DFT results

When GeSiC2 in P-6m2 (ε_[1-100] = -3%, uniaxial) is calculated with HSE06, the theoretical bandgap is 2.1 eV.